DFT results

formula, case, method, remark, "ionisation energy minus that of the adsorbate-free film (taken from the bulk valence band edge, mean of both sides) [eV]"
"slab model of the monoclinic ZrO₂ (111) surface (P21/c, free-standing, 3 cation layers)", each face losing 4 O per 49 Å² and gaining 2 F for every O lost, r²SCAN+rVV10, not checked against measurements, 2.63
"substrate-free Hf₀.₅Zr₀.₅O₂ film 8 cation layers thick, cut parallel to the (100) plane of the tetragonal P42/nmc crystal", "alternating Hf/Zr planes, NH replacing O at a coverage of 3 per 37 Å² per side, indexed to a 3.6 × 3.6 × 5.2 Å cell", r²SCAN+rVV10, not checked against measurements; the bare film is only metastable; it may have no barrier to the lower form; sensitive to the arrangement of H; only metastable, -1.74